Formula	System	Theory	Transverse strain in the plane [%]
ScSb3Se2Te4	isolated sheet, +4.8% in-plane uniaxial strain perpendicular to the shortest lattice vector	DFT (PBE)	-0.611
V2MoO8	isolated sheet, -0.5% uniaxial strain along the shortest lattice vector	DFT (r2SCAN)	0.270
FeCrO4	isolated sheet, +3% in-plane uniaxial strain perpendicular to the shortest lattice vector	DFT (PBEsol)	-1.430
WMoO6	isolated sheet, -1% in-plane uniaxial strain perpendicular to the shortest lattice vector	DFT (PBE)	0.238